First-principles data

| Compound | Space group | Method | Remark | Result |
|---|---|---|---|---|
| Pd2AgZn5 | I4/mmm | r2SCAN meta-GGA | elastically unstable | elastic tensor component C11 201 GPa; elastic tensor component C12 52.7 GPa; elastic tensor component C13 117 GPa; elastic tensor component C33 142 GPa; elastic tensor component C44 61.6 GPa; elastic tensor component C66 -4.3 GPa |
| C₁₄H₁₈CdO₁₂S₂ | P-1 | HSE06 hybrid DFT | - | calculated band gap 3.68 eV |
| Rb₃Ce₂NdS₆ | C2/m | r2SCAN+rVV10 | - | NN Nd–S separation 2.87 Å; NN Ce–S separation 2.88 Å; NN Rb–S separation 3.34 Å |
| Zr₆NbRh₂ | C2/m | r2SCAN meta-GGA | - | mean Bader charge on zirconium atoms 0.78 e; mean Bader charge on niobium atoms -1.11 e; mean Bader charge on rhodium atoms -1.79 e |
| C₁₃H₁₇BrClNO₂ | P2₁ | r2SCAN+rVV10 | - | me* at 14° from c 2.4 m_e; electron m* (∥ b) 3.8 m_e; electron effective mass at 14° from the normal to the bc plane 7.1 m_e |
| Cs2Se3 | Cmc21 | r2SCAN+rVV10 | - | incompressibility 15 GPa |
| Zr₆InBi | Amm2 | r2SCAN meta-GGA | - | electric field gradient Vzz at In -2.17 ×10²¹ V/m²; In-site field-gradient asymmetry parameter 0.22; abs(CQ) for In 40.4 MHz; highest In NQR frequency 6.71 MHz; electric field gradient Vzz at Bi -8.62 ×10²¹ V/m²; Bi-site field-gradient asymmetry parameter 0.71 |
| HoPdAl | Pnma | r2SCAN meta-GGA | - | ΔEf -0.94 eV atom⁻¹ |
| C14H10Br3N5O4 | P-1 | r2SCAN+rVV10 | - | NN H–N separation 1.01 Å; NN C–H separation 1.08 Å; NN C–O separation 1.25 Å; NN C–N separation 1.34 Å; nearest-neighbour spacing d(C–C) 1.37 Å; NN C–Br separation 1.90 Å |
| Zn₂Sn₂SbAs₃ | C2 | r2SCAN+rVV10 | - | electric field gradient Vzz at Zn 0.99 ×10²¹ V/m²; Zn-site field-gradient asymmetry parameter 0.47; abs(CQ) for Zn 2.92 MHz; highest Zn NQR frequency 0.841 MHz; electric field gradient Vzz at Sn -2.50 ×10²¹ V/m²; Sn-site field-gradient asymmetry parameter 0.29 |
| CaMoO₃ | P-1 | r2SCAN+U | - | energy offset ΔE to the next same-spin valence band 0.00 eV |
| NdCo2Ge2 | I4/mmm | r2SCAN meta-GGA | - | imaginary dielectric function ε2 (interband only) at 0.5 eV 53; imaginary dielectric function ε2 (interband only) at 0.75 eV 29; imaginary dielectric function ε2 (interband only) at 1 eV 21; imaginary dielectric function ε2 (interband only) at 1.25 eV 17; imaginary dielectric function ε2 (interband only) at 1.5 eV 14; imaginary dielectric function ε2 (interband only) at 2 eV 13 |